Computed values

SnZrCl6 in R-3 by r2SCAN (remark: doubtful) → directionally averaged hole effective mass (harmonic mean) 1.582 m_e